Computed values

β-Si₃N₄, Si_N–Si_N center, q = +1, S = 1/2, 3-fold and 3-fold coordinated N sites with mean Si–N distances of 1.73 and 1.73 Å, approximate C3 symmetry by r2SCAN on HSE06 geometries (remark: this charge is never the stable one) → net spin on all the N atoms 0.33 electrons, net spin on all the Si atoms 0.67 electrons